Relaxed structures from a DFT study of Ga on As's site near the interface of Al2O3 on cation-terminated In0.5Ga0.5As(001)

They can include metastable forms and reference structures, such as a clean host or a free molecule. Learned potentials proposed many of the starting structures, and made any amorphous part.

A periodic cell (Al58As47Ga29H2In28O98), relaxed in HSE06:
262
Lattice="11.849 0 0 0 11.7451 0 0.4268 0.5867 31.418" pbc="T T T"
Ga 9.094 3.187 0.075
O 7.827 10.59 0.143
Ga 2.632 3.292 0.28
In 11.346 6.683 0.324
In 6.088 0.039 0.474
Ga 2.853 9.161 0.822
Ga 8.755 9.175 0.907
As 4.291 4.783 1.483
As 7.514 1.944 1.568
As 10.236 4.721 1.659
As 7.384 7.318 1.765
As 1.575 1.612 1.865
As 1.452 7.531 1.868
As 4.377 10.578 1.987
As 9.878 10.505 2.597
In 11.843 3.244 3.14
In 5.803 3.334 3.073
Ga 3.038 6.088 3.189
Ga 8.844 6.023 3.27
In 5.979 8.956 3.332
Ga 2.973 0.267 3.384
Ga 8.717 0.754 3.359
In 11.837 9.01 3.532
Ga 7.977 10.219 4.389
As 1.731 4.542 4.622
As 4.476 1.718 4.67
As 7.493 4.567 4.713
As 4.316 7.54 4.716
As 10.327 1.887 4.781
As 10.31 7.349 4.811
As 1.672 10.503 4.828
In 6.354 0.22 5.816
In 11.871 0.256 6.195
Ga 3.092 3.131 6.162
In 0.191 5.986 6.183
In 5.985 6.119 6.171
Ga 8.993 8.966 6.209
Ga 3.091 9.053 6.243
Ga 8.942 3.244 6.266
As 4.611 10.583 7.471
As 1.695 1.698 7.623
As 7.63 1.661 7.634
As 4.419 4.619 7.636
As 10.38 4.638 7.702
As 7.61 7.536 7.673
As 1.705 7.558 7.655
As 10.361 10.465 7.668
Ga 3.154 0.222 9
Ga 9.009 0.203 9.11
In 6.029 3.149 9.086
In 11.963 3.136 9.147
Ga 3.075 6.094 9.103
Ga 9.002 6.109 9.128
In 11.968 9.033 9.129
In 6.022 9.065 9.075
As 1.754 10.524 10.514
As 4.437 1.695 10.553
As 10.373 1.658 10.601
As 7.638 4.626 10.563
As 1.688 4.667 10.576
As 4.461 7.551 10.557
As 10.372 7.56 10.6
As 7.626 10.496 10.577
In 6.073 0.271 12.025
Ga 3.061 3.189 11.991
Ga 9.016 3.182 12.024
Ga 3.051 9.011 11.966
Ga 8.985 9.015 12.035
In 6.078 6.113 12.058
In 11.967 6.115 12.098
In 12.002 11.947 12.052
As 4.428 10.482 13.368
As 1.683 1.786 13.484
As 7.645 1.777 13.5
As 4.444 4.63 13.477
As 10.383 4.614 13.549
As 10.356 10.462 13.489
As 1.694 7.628 13.55
As 7.67 7.558 13.577
Ga 3.102 11.992 14.759
Ga 3.083 6.099 14.925
In 6.016 9.116 14.897
Ga 9.024 12.009 14.885
In 5.993 3.179 15.003
In 11.958 3.194 15.094
Ga 9.04 6.044 15.062
In 11.837 8.979 15.062
As 1.621 10.694 16.222
As 4.524 1.466 16.34
As 7.485 10.745 16.306
As 4.52 7.549 16.379
As 10.387 1.577 16.489
As 7.656 4.534 16.527
As 1.786 4.694 16.478
As 10.408 7.424 16.673
Ga 2.92 9.041 17.413
Ga 8.784 9.096 17.501
Ga 3.089 2.907 17.635
In 6.437 6.439 17.795
In 0.435 0.499 18.013
Ga 8.885 2.812 17.999
O 1.544 7.996 18.16
In 6.109 0.388 18.271
In 0.514 6.185 18.282
O 7.401 8.153 18.392
O 1.635 2.128 18.59
O 7.858 1.495 18.93
O 4.35 3.341 18.952
H 9.659 3.697 19.017
O 2.851 10.01 19.09
O 8.78 10.155 19.119
O 3.392 6.03 19.521
O 4.373 0.708 19.601
Al 1.382 8.983 19.59
Al 7.249 9.299 19.749
O 5.761 10.261 19.665
O 0.745 4.638 19.755
Al 4.597 4.847 19.794
O 6.086 5.839 19.787
O 11.542 9.357 19.849
O 11.667 11.783 19.936
Al 1.181 2.972 20.069
Al 10.219 10.648 20.126
Al 4.073 10.796 20.138
O 11.822 6.977 20.468
Al 4.409 2.258 20.574
Al 8.045 1.49 20.749
O 11.5 2.515 20.822
O 6.309 2.224 20.904
Al 3.127 6.825 21
O 2.296 8.331 20.954
O 9.604 0.502 21.116
O 2.629 2.948 21.09
Al 0.491 5.53 21.236
O 7.228 8.22 21.191
Al 11.045 8.355 21.338
O 4.785 4.036 21.38
Al 6.229 6.725 21.351
O 9.628 9.548 21.41
O 8.604 3.111 21.497
Al 11.455 0.854 21.617
O 3.223 10.638 21.791
Al 10.332 3.297 21.939
Al 6.746 3.705 21.906
O 7.382 11.953 21.93
O 2.151 5.674 21.991
O 4.585 6.945 21.982
O 4.343 1.214 22.17
O 10.998 4.921 22.227
O 6.966 5.455 22.349
O 1.278 0.939 22.38
Al 3.1 4.097 22.433
O 9.93 7.404 22.468
Al 8.53 8.567 22.49
O 0.369 9.061 22.532
Al 2.185 9.27 22.463
Al 6.023 1.116 22.608
Al 9.016 11.512 22.805
Al 2.905 12.129 22.803
O 10.898 11.456 23.02
O 11.043 2.339 23.254
O 6.564 2.717 23.358
Al 10.322 6.042 23.479
O 1.641 3.76 23.613
O 2.914 8.118 23.622
O 4.184 4.781 23.69
O 8.585 9.977 23.661
Al 1.068 2.073 23.783
Al 3.837 6.583 23.793
O 7.632 7.706 23.829
Al 11.836 10.241 23.815
O 8.874 1.178 23.96
Al 7.326 6.004 24.029
O 1.82 10.348 24.057
O 8.99 5.194 24.23
O 2.827 1.301 24.345
O 6.202 0.487 24.379
O 11.78 6.371 24.447
Al 7.369 1.796 24.6
Al 1.218 5.123 24.726
O 5.297 6.829 24.741
Al 10.345 1.701 24.901
Al 2.43 8.997 25.078
Al 8.203 8.961 25.092
O 12.12 1.465 25.232
Al 5.069 4.698 25.23
O 6.835 4.814 25.237
O 2.659 5.959 25.255
O 11.059 9.588 25.253
O 6.381 9.569 25.395
O 9.5 7.59 25.55
Al 8.571 4.166 25.701
Al 11.428 7.792 25.697
O 10.267 3.381 25.779
Al 3.723 1.493 25.863
O 4.654 3.06 25.946
Al 5.416 8.184 25.893
Al 6.1 11.249 25.852
O 7.862 2.544 26.065
O 1.275 8.329 26.192
O 3.75 8.795 26.199
O 9.779 0.522 26.284
O 1.057 4.336 26.314
O 4.601 11.841 26.538
O 8.618 9.722 26.691
Al 10.312 10.531 26.713
Al 0.759 1.09 26.846
O 4.56 5.386 26.897
Al 2.638 5.144 27.02
O 2.421 1.524 27.102
Al 11.437 3.709 27.088
O 11.159 6.629 27.071
Al 9.396 6.694 27.061
O 6.598 7.497 27.075
O 12.106 11.226 27.107
O 8.765 5.07 27.243
O 6.968 12.072 27.205
Al 8.484 1.287 27.357
Al 2.612 8.124 27.572
Al 4.889 3.691 27.705
O 11.575 2.117 27.878
O 1.926 6.488 27.991
Al 7.64 8.866 28.026
Al 5.624 6.348 28.105
O 3.142 3.846 28.195
O 10.825 9.508 28.253
Al 5.433 12.14 28.347
O 4.939 2.124 28.449
O 6.306 4.623 28.437
O 4.18 7.582 28.366
O 6.061 9.718 28.444
O 8.869 2.683 28.517
Al 12.115 6.271 28.475
O 8.877 7.502 28.472
Al 3.118 2.003 28.718
Al 8.047 4.23 28.688
O 11.752 4.553 28.682
O 1.964 9.559 28.656
Al 12.213 10.464 28.659
O 9.23 12.077 28.834
O 3.723 11.937 29.138
Al 10.517 1.49 29.213
Al 5.195 8.562 29.414
Al 9.98 8.525 29.488
O 8.424 9.531 29.52
O 6.163 7.099 29.733
O 11.431 7.245 29.718
Al 3.051 10.481 29.715
O 1.732 2.181 29.842
Al 8.064 11.187 29.796
O 11.723 11.828 29.776
O 6.513 12.059 29.835
Al 0.628 3.576 29.996
O 8.327 4.754 30.392
O 10.887 2.727 30.556
O 4.158 9.37 30.56
H 4.083 3.141 30.759
O 1.482 4.627 31.083
O 10.395 8.877 31.237
O 2.103 10.773 31.172
In 1.05 0.798 31.337
In 6.917 6.164 31.402

A periodic cell (Al116As95Ga57H4In56O196, charge +2), relaxed in HSE06:
524
Lattice="11.849 11.7451 0 -11.849 11.7451 0 0.4268 0.5867 31.418" pbc="T T T"
Ga -2.711 3.253 0.034
In -5.32 5.665 0.005
O -4.001 10.574 0.112
O 7.908 10.631 0.124
In 0.511 11.85 0.069
Ga -2.771 14.827 0.062
Ga 2.641 3.256 0.246
Ga 2.667 15.071 0.225
In -0.403 6.667 0.251
In -0.462 18.351 0.319
In -5.719 11.792 0.442
In 6.163 11.804 0.461
Ga -8.949 9.17 0.823
Ga -2.887 9.275 0.82
Ga 2.964 9.17 0.859
Ga 8.787 9.191 0.856
As 4.353 4.655 1.541
As 7.528 13.766 1.513
As 4.35 16.574 1.482
As -1.58 4.782 1.646
As -1.578 16.384 1.636
As -4.316 7.469 1.748
As -4.202 13.517 1.657
As -4.339 19.016 1.723
As 1.57 7.481 1.834
As 1.734 13.39 1.818
As 1.499 19.254 1.836
As 1.585 1.607 1.864
As -1.295 10.768 1.859
As -7.43 10.61 1.99
As 4.521 10.616 2.082
As 9.805 10.442 2.717
In 0.021 3.287 3.101
In 5.759 8.568 3.106
Ga 8.951 12.625 3.101
In -5.939 14.926 3.088
In 0.076 14.912 3.118
In 5.838 15.132 3.088
Ga 3.07 6.023 3.185
Ga -2.821 12.078 3.228
Ga 3.082 17.856 3.204
Ga -2.96 6.107 3.263
In -5.853 8.955 3.282
In 0.082 9.122 3.308
Ga -2.944 17.651 3.265
Ga -8.871 12.013 3.392
Ga 3.019 12.091 3.435
In 0.046 20.705 3.505
As 1.682 4.6 4.649
Ga 8.088 10.405 4.604
As -4.213 10.515 4.625
As 1.743 16.307 4.616
As -4.328 4.648 4.691
As -7.512 7.597 4.737
As -1.533 7.586 4.683
As -7.43 13.483 4.712
As -1.518 13.548 4.711
As 4.509 13.544 4.705
As -4.343 16.262 4.71
As -1.519 1.947 4.765
As 4.282 7.469 4.841
As -10.196 10.507 4.818
As 1.701 10.522 4.794
As -1.5 19.026 4.75
In 6.253 11.989 5.889
In 0.111 6.142 6.122
In -5.826 11.948 6.131
In -0.017 0.255 6.162
Ga 3.013 3.148 6.181
Ga -2.938 3.297 6.248
In 5.986 5.999 6.217
In -5.868 6.147 6.181
Ga -2.884 9.071 6.157
In 0.061 12.036 6.17
Ga -2.908 14.894 6.221
Ga 3.087 14.931 6.184
In 0.185 17.683 6.204
Ga -2.927 20.431 6.167
Ga -8.826 9.042 6.262
Ga 3.054 9.112 6.276
As 10.211 10.451 7.522
As 4.579 10.595 7.516
As 1.615 1.7 7.627
As -1.497 4.723 7.644
As -4.262 7.622 7.629
As -7.436 10.534 7.648
As -1.519 10.534 7.621
As 7.607 13.449 7.618
As 1.708 13.46 7.626
As 4.408 16.416 7.648
As 4.356 4.594 7.67
As 1.678 7.59 7.653
As -4.269 13.41 7.655
As -1.503 16.327 7.673
As -4.301 19.191 7.726
As 1.65 19.292 7.66
Ga 3.128 11.993 9.042
In 0.055 3.196 9.114
Ga 3.033 6.111 9.119
Ga -2.874 6.172 9.106
In -5.859 9.062 9.131
In 0.063 9.067 9.103
In 5.996 9.066 9.098
Ga -8.838 11.989 9.101
Ga -2.88 11.965 9.128
Ga 8.956 11.957 9.083
In -5.858 14.89 9.124
In 0.099 14.872 9.147
In 6.005 14.929 9.093
Ga 3.043 17.857 9.132
In 0.008 20.786 9.058
Ga -2.857 17.784 9.156
As -4.233 4.673 10.54
As -10.236 10.511 10.524
As 1.707 10.536 10.506
As 1.644 4.677 10.572
As -1.505 7.596 10.592
As 4.425 7.562 10.563
As -4.249 10.508 10.591
As 7.607 10.5 10.569
As -7.472 13.448 10.577
As -1.503 13.414 10.603
As 10.33 13.43 10.555
As 4.424 13.468 10.562
As -4.251 16.356 10.593
As 1.66 16.41 10.576
As -1.519 19.303 10.58
As 4.417 19.304 10.586
Ga 3.017 3.209 12.013
Ga 3.011 9.027 11.974
Ga 8.954 9.014 12.044
In -5.819 12.023 12.037
In 6.052 12.025 12.024
Ga -2.859 14.923 12.05
Ga 3.039 14.949 12.011
Ga 8.98 14.952 12.008
Ga 2.982 20.766 11.975
In 0.084 6.136 12.094
In 6.044 6.125 12.073
Ga -2.891 9.03 12.059
In 0.123 11.959 12.064
In 11.922 11.978 12.065
In 0.093 17.87 12.091
In 6.048 17.867 12.076
As -7.475 10.492 13.36
As 4.401 10.497 13.359
As 1.636 1.793 13.483
As -1.496 4.629 13.536
As 4.411 4.644 13.483
As 1.667 7.633 13.549
As -1.516 10.476 13.499
As 10.31 10.474 13.497
As -4.236 13.517 13.507
As 1.66 13.537 13.486
As 7.622 13.535 13.488
As -1.489 16.374 13.545
As 4.42 16.386 13.489
As -4.203 7.564 13.583
As -4.204 19.306 13.581
As 1.657 19.37 13.557
Ga -8.786 12.004 14.77
Ga 3.083 12.004 14.771
Ga 3.057 6.111 14.943
In -5.873 9.125 14.886
In 5.989 9.13 14.891
Ga -2.853 12.015 14.905
Ga 8.987 12.024 14.902
Ga 3.058 17.852 14.946
In -5.88 14.934 15.003
In 5.977 14.931 15.005
In 0.078 3.213 15.093
Ga -2.829 6.048 15.077
In -0.033 8.987 15.064
In 0.09 14.955 15.092
Ga -2.826 17.795 15.078
In -0.043 20.737 15.062
As -10.261 10.698 16.227
As 1.599 10.699 16.221
As -4.404 10.748 16.303
As 7.447 10.757 16.313
As -7.337 13.213 16.333
As 4.521 13.215 16.342
As 4.506 7.561 16.378
As 4.5 19.305 16.382
As 1.76 4.695 16.485
As -1.474 13.337 16.485
As 10.369 13.338 16.488
As -4.213 16.28 16.527
As 7.639 16.278 16.532
As 1.764 16.439 16.491
As -1.454 7.432 16.674
As -1.458 19.182 16.678
Ga 2.907 9.052 17.413
Ga 2.899 20.796 17.417
Ga -3.088 9.101 17.493
Ga 8.762 9.109 17.504
Ga -8.769 14.652 17.635
Ga 3.085 14.653 17.642
In -5.432 6.443 17.798
In -5.426 18.194 17.797
In 0.416 0.507 18.019
In 0.427 12.254 18.012
Ga -2.975 14.563 18.002
Ga 8.873 14.562 18.012
O 1.539 8 18.158
O 1.532 19.745 18.166
In 0.5 6.193 18.296
In -5.75 12.134 18.283
In 6.1 12.138 18.294
In 0.499 17.937 18.301
O -4.464 8.156 18.389
O 7.386 8.162 18.398
O 1.629 2.128 18.587
O 1.632 13.875 18.593
O -3.993 13.237 18.924
O 7.856 13.238 18.939
O -7.498 15.084 18.943
H -2.203 3.709 19.023
O 4.347 15.085 18.956
H -2.204 15.454 19.017
O -9.007 10.014 19.093
O 2.845 10.018 19.087
O -3.077 10.155 19.111
O 8.773 10.158 19.124
O 3.401 6.028 19.51
O 3.393 17.775 19.524
Al 1.381 8.986 19.59
O -7.483 12.452 19.597
O 4.365 12.455 19.605
Al 1.377 20.728 19.601
Al -4.606 9.299 19.75
O -6.093 10.263 19.666
O 5.758 10.266 19.675
O 0.75 4.636 19.757
Al 4.603 4.843 19.788
Al 7.245 9.301 19.763
O -0.311 9.353 19.841
O 0.746 16.382 19.763
Al 4.595 16.589 19.8
O -5.756 17.581 19.786
O 6.084 17.582 19.788
O -0.179 11.777 19.929
O 11.66 11.781 19.937
O -0.312 21.1 19.858
Al 1.182 2.969 20.071
Al -1.633 10.645 20.118
Al 10.214 10.645 20.133
Al -7.781 10.794 20.141
Al 4.068 10.796 20.143
Al 1.183 14.717 20.077
O -0.027 6.973 20.462
O -0.029 18.719 20.472
Al -7.438 14.002 20.571
Al 4.405 14.001 20.586
Al -3.801 13.232 20.746
O -0.349 2.511 20.82
Al 8.044 13.23 20.76
O -0.347 14.255 20.828
O 2.303 8.328 20.946
O -5.537 13.965 20.896
O 6.307 13.96 20.911
Al 3.134 6.821 20.99
Al 3.13 18.569 21.005
O 2.297 20.075 20.961
O 2.634 2.943 21.085
O -2.242 12.243 21.105
O 9.604 12.243 21.125
O 2.63 14.692 21.097
Al 0.495 5.528 21.238
O -4.623 8.217 21.188
O 7.229 8.218 21.202
Al 0.496 17.274 21.245
Al -0.804 8.354 21.332
Al -0.806 20.098 21.346
Al -5.619 6.721 21.353
Al 6.236 6.719 21.351
O -2.224 9.546 21.401
O -7.059 15.778 21.373
O 4.787 15.777 21.385
O -2.226 21.292 21.418
O -3.241 14.853 21.494
O 8.604 14.852 21.5
Al -0.388 12.59 21.608
Al 11.455 12.597 21.622
O -8.626 10.634 21.796
O 3.223 10.636 21.792
Al -1.516 3.295 21.937
O -4.462 11.95 21.925
O 7.382 11.947 21.94
Al -1.515 15.04 21.944
Al -5.097 15.446 21.901
Al 6.744 15.444 21.908
O 2.158 5.673 21.986
O 4.589 6.941 21.976
O 2.155 17.418 21.998
O 4.587 18.686 21.989
O -0.848 4.919 22.226
O -7.501 12.955 22.163
O 4.341 12.953 22.18
O -0.847 16.665 22.232
O 6.969 17.194 22.348
Al 3.109 4.095 22.425
O -10.568 12.68 22.378
O 1.28 12.683 22.385
Al 3.102 15.841 22.442
O -4.873 17.196 22.351
O -1.919 7.402 22.46
Al -3.32 8.562 22.481
O 0.379 9.058 22.519
Al 2.195 9.263 22.458
O -1.915 19.147 22.48
Al -3.317 20.309 22.502
O 0.37 20.802 22.538
Al 2.187 21.01 22.473
Al -5.822 12.856 22.603
Al 6.022 12.856 22.615
Al -2.827 11.505 22.796
Al 9.018 11.506 22.813
Al -8.939 12.128 22.798
Al 2.904 12.12 22.818
O -0.943 11.451 23.005
O 10.901 11.455 23.033
O -0.801 2.335 23.25
O -0.806 14.095 23.267
O -5.281 14.457 23.35
O 6.564 14.459 23.363
Al -1.524 6.044 23.475
Al -1.518 17.782 23.487
O 1.648 3.757 23.601
O 2.926 8.117 23.622
O 1.644 15.506 23.621
O 2.915 19.856 23.634
O 4.194 4.777 23.682
O -3.263 9.972 23.651
O 8.595 9.974 23.676
O 4.187 16.52 23.7
Al 1.074 2.072 23.777
Al 3.849 6.581 23.779
O -4.22 7.699 23.823
O 7.644 7.703 23.848
Al 0 10.24 23.797
Al 1.064 13.823 23.781
Al 3.839 18.321 23.797
Al -0.011 21.979 23.822
Al -4.516 5.994 24.024
O -2.961 12.91 23.956
O 8.877 12.923 23.964
Al -4.508 17.741 24.031
O 1.832 10.345 24.053
O 1.82 22.083 24.07
O -2.852 5.19 24.23
O -2.847 16.936 24.245
O -9.013 13.043 24.341
O -0.054 6.378 24.427
O -5.638 12.229 24.377
O 6.207 12.231 24.393
O 2.831 13.039 24.361
O -0.063 18.112 24.461
Al -4.466 13.535 24.583
Al 7.372 13.541 24.602
Al 1.227 5.125 24.704
O 5.307 6.824 24.736
Al 1.221 16.861 24.742
O 5.294 18.563 24.755
Al 10.353 13.439 24.893
Al -1.502 13.451 24.91
Al -3.643 8.955 25.078
Al 2.444 8.995 25.079
Al 8.221 8.959 25.108
Al 2.432 20.734 25.091
O 0.279 1.47 25.231
O 2.669 5.957 25.238
O -0.783 9.578 25.224
O 0.276 13.223 25.235
Al -6.771 16.448 25.222
Al 5.07 16.449 25.245
O -5.008 16.558 25.242
O 6.839 16.555 25.239
O 2.664 17.695 25.272
O -0.782 21.327 25.265
O -5.464 9.565 25.397
O 6.399 9.57 25.412
O -2.34 7.585 25.53
O -2.34 19.335 25.572
Al -3.276 4.16 25.696
Al -0.406 7.794 25.678
Al -3.276 15.908 25.718
Al -0.414 19.527 25.713
O -1.58 3.372 25.776
O -1.579 15.123 25.811
Al -6.428 8.18 25.892
Al 5.438 8.176 25.883
Al -5.726 11.25 25.852
Al 6.114 11.251 25.865
Al -8.111 13.24 25.853
Al 3.731 13.239 25.877
O -7.196 14.815 25.948
O -3.978 14.282 26.046
O 4.656 14.808 25.969
O 7.865 14.285 26.074
O 1.287 8.338 26.203
O 3.769 8.781 26.203
O 1.28 20.068 26.214
O 3.755 20.533 26.214
O 1.068 4.335 26.294
O -2.057 12.267 26.291
O 9.79 12.267 26.285
O 1.06 16.075 26.332
O -7.223 11.853 26.543
O 4.618 11.846 26.558
O -3.219 9.716 26.672
O 8.636 9.721 26.714
Al -1.525 10.524 26.677
Al 10.326 10.531 26.719
Al 0.771 1.086 26.839
Al 0.783 12.818 26.831
O 4.566 5.396 26.893
O 4.56 17.128 26.921
Al 2.656 5.138 26.989
O -0.677 6.606 27.032
Al -2.439 6.68 27.031
Al 2.641 16.879 27.034
Al -0.395 3.701 27.066
O -5.252 7.496 27.083
O 6.602 7.501 27.094
O 0.291 11.2 27.052
O -9.415 13.263 27.095
O 2.435 13.258 27.124
Al -0.398 15.43 27.109
Al -2.446 18.428 27.074
O -0.684 18.356 27.087
O 0.267 22.971 27.115
O -3.078 5.062 27.237
O -4.855 12.066 27.213
O 6.981 12.073 27.227
O -3.109 16.823 27.26
Al 8.495 13.04 27.353
Al -3.352 13.056 27.369
Al 2.645 8.123 27.577
Al 2.62 19.86 27.586
Al -6.959 15.448 27.703
Al 4.882 15.434 27.729
O -0.256 2.117 27.88
O -0.248 13.83 27.888
O 1.964 6.481 27.966
Al -4.188 8.86 28.009
Al 7.671 8.856 28.045
O 1.936 18.224 28.011
Al 5.617 6.361 28.116
Al 5.628 18.094 28.116
O 3.142 3.845 28.187
O -0.989 9.475 28.191
O 3.131 15.581 28.218
Al -6.397 12.155 28.333
O -1.003 21.248 28.27
Al 0.301 6.254 28.415
O -2.954 7.484 28.447
O 4.199 7.597 28.402
Al 5.438 12.153 28.354
O 4.188 19.331 28.394
O -5.753 9.725 28.45
O 6.118 9.723 28.482
O -6.895 13.882 28.451
O 4.94 13.874 28.486
O -3.086 14.439 28.52
O 8.878 14.435 28.543
O -5.575 16.396 28.478
O 6.31 16.373 28.456
Al 0.276 17.984 28.483
O -2.952 19.241 28.491
Al 0.415 10.417 28.587
O -0.073 4.548 28.66
O 2.008 9.546 28.688
Al -8.714 13.746 28.699
Al -3.84 15.983 28.702
Al 8.053 15.993 28.689
O -0.088 16.267 28.709
O 1.978 21.307 28.678
Al 0.381 22.212 28.663
O -2.578 12.088 28.847
O 9.251 12.079 28.824
Al 3.108 13.729 28.754
O -8.11 11.945 29.138
O 3.748 11.926 29.152
Al -1.199 13.107 29.233
Al 10.52 13.255 29.206
Al -1.831 8.5 29.429
Al -6.63 8.576 29.412
Al 5.231 8.575 29.434
O -3.373 9.529 29.486
Al -1.834 20.255 29.498
O 8.463 9.519 29.56
O -5.659 7.12 29.744
O -0.359 7.224 29.663
Al -8.774 10.489 29.718
O -0.027 11.75 29.723
O -0.406 18.967 29.728
O 1.765 2.194 29.847
O 6.182 7.103 29.766
Al 3.069 10.493 29.763
Al -3.769 11.178 29.76
Al 8.083 11.181 29.766
O 11.736 11.834 29.786
O -5.32 12.056 29.824
O 6.534 12.058 29.849
O 1.749 13.888 29.926
Al 0.655 3.586 29.971
Al 0.648 15.28 30.019
O -3.499 4.82 30.391
O -3.555 16.463 30.442
O -0.939 2.752 30.553
O -7.655 9.389 30.569
O 4.223 9.396 30.594
O -0.946 14.4 30.556
H -7.722 14.888 30.747
H 4.163 15.023 30.696
O 1.504 4.63 31.081
O 1.481 16.383 31.089
O -1.401 8.804 31.165
O -9.699 10.792 31.195
O 2.213 10.799 31.272
In -10.768 12.553 31.315
O -1.405 20.606 31.265
In -4.995 17.821 31.399
